formula	space group	theory	result
rhombohedral Co4MnVSi2	R-3m	r2SCAN meta-GGA	resistivity–mean free path product along the worst axis 26.5 ×10⁻¹⁶ Ω m²; spin polarisation of the current 100 %
orthorhombic RhTa2Ti5	Fmm2	r2SCAN meta-GGA	resistivity–mean free path product along the worst axis 9.44 ×10⁻¹⁶ Ω m²
hexagonal AlRhHf	P-62m	r2SCAN meta-GGA	resistivity–mean free path product along the worst axis 27.7 ×10⁻¹⁶ Ω m²
orthorhombic Al2GaRuSc3Ge2	Amm2	r2SCAN meta-GGA	resistivity–mean free path product along the worst axis 58.4 ×10⁻¹⁶ Ω m²
tetragonal Rh2MgLa2	P4/mbm	r2SCAN meta-GGA	resistivity–mean free path product along the worst axis 81.0 ×10⁻¹⁶ Ω m²
orthorhombic In2NbZr3	Cmmm	r2SCAN meta-GGA	resistivity–mean free path product along the worst axis 40.8 ×10⁻¹⁶ Ω m²
tetragonal Zn5AgZr4	P4/mmm	r2SCAN meta-GGA	resistivity–mean free path product along the worst axis 72.0 ×10⁻¹⁶ Ω m²
orthorhombic AlAuAg4	Cmmm	r2SCAN meta-GGA	resistivity–mean free path product along the worst axis 12.3 ×10⁻¹⁶ Ω m²
orthorhombic Zn3CuCa	Cmcm	r2SCAN meta-GGA	resistivity–mean free path product along the worst axis 13.0 ×10⁻¹⁶ Ω m²
hexagonal Ru6ZrP4	P-6m2	r2SCAN meta-GGA	resistivity–mean free path product along the worst axis 36.1 ×10⁻¹⁶ Ω m²
Ti5Al3	Cmmm	r2SCAN meta-GGA	resistivity–mean free path product along the worst axis 25.9 ×10⁻¹⁶ Ω m²
CuAmOSe	P4/nmm	r2SCAN meta-GGA	resistivity–mean free path product along the worst axis 111 ×10⁻¹⁶ Ω m²; spin polarisation of the current 100 %
rhombohedral CrSbS2	R-3m	r2SCAN meta-GGA	resistivity–mean free path product along the worst axis 422 ×10⁻¹⁶ Ω m²
tetragonal Ir3WTi4	P4/mmm	r2SCAN meta-GGA	resistivity–mean free path product along the worst axis 35.9 ×10⁻¹⁶ Ω m²
monoclinic Al3Mg9Sr	C2/m	r2SCAN meta-GGA	resistivity–mean free path product along the worst axis 22.0 ×10⁻¹⁶ Ω m²
tetragonal Cu2MgCe2	P4/mbm	r2SCAN meta-GGA	resistivity–mean free path product along the worst axis 25.7 ×10⁻¹⁶ Ω m²
monoclinic La6As2Te3Se	C2/m	r2SCAN+rVV10	resistivity–mean free path product along the worst axis 34.6 ×10⁻¹⁶ Ω m²
tetragonal Rh5Sc3Si2	P4/mbm	r2SCAN meta-GGA	resistivity–mean free path product along the worst axis 206 ×10⁻¹⁶ Ω m²
monoclinic Al2Au5Pd5	C2/m	r2SCAN meta-GGA	resistivity–mean free path product along the worst axis 15.0 ×10⁻¹⁶ Ω m²
CeCo2P2	I4/mmm	r2SCAN meta-GGA	resistivity–mean free path product along the worst axis 223 ×10⁻¹⁶ Ω m²
tetragonal Ni9MnZr2	P4/mmm	r2SCAN meta-GGA	resistivity–mean free path product along the worst axis 35.8 ×10⁻¹⁶ Ω m²; spin polarisation of the current 19 %
orthorhombic TaCrO5	Pnma	r2SCAN+U	resistivity–mean free path product along the worst axis 248 ×10⁻¹⁶ Ω m²; spin polarisation of the current 100 %
orthorhombic Ga2InIr	Cmcm	r2SCAN meta-GGA	resistivity–mean free path product along the worst axis 35.9 ×10⁻¹⁶ Ω m²
orthorhombic AgBa2Ge2Si	Fmmm	r2SCAN meta-GGA	resistivity–mean free path product along the worst axis 236 ×10⁻¹⁶ Ω m²